Calculated properties

When a surface Al atom (bonded to 4 O and F, and to F of the adsorbate; 1.7 Å below the adsorbate-free surface's top heavy atom) beside intact adsorbed XeF2 on amorphous Al2O3 with 7.2 F per nm² (coverage 0.90 per nm²) is calculated with HSE06 ΔSCF on r2SCAN+rVV10 geometries (remark: its lab check passed, but had no case like this; one small patch, and a learned potential made the glass; the surface is metastable, as it has a lower form; at best metastable, as a reacted form is lower), the binding energy offset of the aluminum 2p3/2 photoemission peak from the substrate's own peak is 0.72 eV.